RPBE//rev-vdW-DF2 gives SiI₂ adsorbed on CsCl-type RuSi(110), Ru/Si termination, Si precoverage 10.3 nm⁻² (simulation cell of 0.97 nm² in the surface plane) (remark: the same calculation in rev-vdW-DF2 missed its lab check on clean surfaces) an E_ads (negative if bound) of -1.84 eV.
r²SCAN with HSE06 band edges gives Sc substituting for Pb in macedonite (PTO) (dopant-favourable growth limit, (Δμ_Sc, Δμ_Pb) = (-5.62, 0) eV with respect to the elements) (remark: not checked against measurements) a formation energy at the VBM for charge state +1 of -0.95 eV, a formation energy at the VBM for charge state 0 of 2.01 eV and a formation energy with the Fermi level at midgap of 0.57 eV.
HSE06 (partly with r²SCAN force constants) + T-matrix and Boltzmann transport gives interstitial Cu in C (Fd-3m) (charge -2, 1 unpaired electron, no free-carrier scattering, 1e20 defects/cm³) (remark: the same calculation in r2SCAN missed its lab check on dopants that give free carriers; leaves out scattering by the defect's spin or reorientation; from a small supercell, whose images affect the defect strongly) a κL at 200 K of 586 W/mK, a κL at 400 K of 338 W/mK and a κL at 600 K of 318 W/mK.
DFT (r2SCAN) predicts that a substitutional Zn dopant adjacent to a substitutional In dopant in Si (silicon) (M_tot = 1 μ_B at q = 0, M_tot = 0 μ_B at q = -1) (remark: depends on the cell's size; such values missed their lab check) has a lattice relaxation energy in charge state 0, starting from the relaxed structure of charge state -1 of 0.02 eV, a Huang-Rhys parameter for charge state 0, from the relaxed geometry of charge state -1 of 0.59, an effective harmonic phonon energy of the q = 0 potential energy curve in the 0/-1 configuration coordinate diagram of 26 meV, a lattice relaxation energy in charge state -1, starting from the relaxed structure of charge state 0 of 0.02 eV, a Huang-Rhys parameter for charge state -1, from the relaxed geometry of charge state 0 of 0.65 and an effective harmonic phonon energy of the q = -1 potential energy curve in the 0/-1 configuration coordinate diagram of 28 meV.